Calculated properties

| Formula | Case | Functional | Remark | Difference in gas-referenced transition-state energy between the covered and clean surfaces (covered − clean) [eV] |
|---|---|---|---|---|
| reaction AlH(CH3)2* → Al(CH3)2* + H* on Al-terminated θ-CuAl2(001) precovered with 2.2 acac per nm² | 1.83 nm² cell, acac: acetylacetonate | RPBE//rev-vdW-DF2 | the layer has a lower arrangement that the search missed; the surface itself rearranges; counts from the reactant's rearranged layer; the clean surface's cell may differ in width | 0.67 |
| the reaction H2* → 2 H* on Mo(110) precovered with 8.0 O per nm² | 1.12 nm² cell | RPBE//rev-vdW-DF2 | getting through the layer probably has a higher barrier; it binds differently on the clean surface | 0.27 |
| reaction (CH3)2NNH2* → N(CH3)2* + NH2* on Ru(0001) precovered with 1.9 (EtCp) per nm² | 1.59 nm² cell | rev-vdW-DF2 | this method missed its lab check on clean surfaces' barriers; the clean surface's cell may differ in width | 0.57 |
| reaction Rh(cod)(Cp)* + O* → Rh(cyclo[CCHCHCHCH])(cod)* + OH* on Rh(111) precovered with 7.6 O per nm² | 1.57 nm² cell, cod: 1,5-cyclooctadiene | rev-vdW-DF2 | this method missed its lab check on clean surfaces' barriers; the layer rearranges into a higher form than its reference, and a lower one may exist; the search may have missed a lower arrangement of the layer; the clean surface's cell may differ in width | 0.48 |
| reaction Al(C2H5)3* → Al(C2H5)2* + C2H5* on Al/Ni-terminated NiAl(110) precovered with 5.3 C2H5 per nm² | 0.94 nm² cell | r2SCAN+rVV10//rev-vdW-DF2 | the same calculation in rev-vdW-DF2 missed its lab check on clean surfaces' barriers; counts from the reactant's rearranged layer; the top may be too high, as its layer is in a higher form than the reactant's; it binds differently on the clean surface | 2.06 |
| the reaction O2* → 2 O* on Ir(111) precovered with 1.9 acac per nm² | 1.61 nm² cell, acac: acetylacetonate | rev-vdW-DF2 | this method missed its lab check on clean surfaces' barriers; the barrier may be too high, as the path starts above the reactants' lowest state; the clean surface's cell may differ in width | -0.09 |
| reaction SiH4* → SiH3* + H* on Ni/Si-terminated NiSi(111) precovered with 1.9 acac per nm² | 1.54 nm² cell, acac: acetylacetonate | optB88-vdW//rev-vdW-DF2 | the same calculation in rev-vdW-DF2 missed its lab check on clean surfaces' barriers; the clean surface's cell may differ in width; the clean surface's value is doubtful | -0.03 |
| SiH₂Cl₂(a) → SiH₂Cl(a) + Cl(a) on Si-terminated C54-TiSi₂(111) with 8.8 atoms/nm² of predeposited Si | 1.36 nm² cell | RPBE//rev-vdW-DF2 | it binds differently on the clean surface; the clean surface's value is doubtful | 0.73 |